DFT results

DFT (r2SCAN) predicts that an N dangling bond (backed by two Si) with S in place of the N near the interface of nitrided SiO2 on Si0.75Ge0.25(110) strained to Si (0.2 Å into the Si0.75Ge0.25 from interface 2) (remark: one site in one model; shallow levels aren't counted) has a defect charge q stable over the whole Si0.75Ge0.25 bandgap of 0.00 e.